an adlayer of atomic C on Al/Cu-terminated η2-CuAl(001) (axes b < c < a), 1.23 nm² cell | rev-vdW-DF2 (remark: not checked against measurements; the surface itself rearranges) | mean formation energy per adsorbate at 8.1 per nm², against CH$_4$(g) and H$_2$(g) 2.27 eV | mean formation energy per adsorbate at 10.6 per nm², against CH$_4$(g) and H$_2$(g) 2.58 eV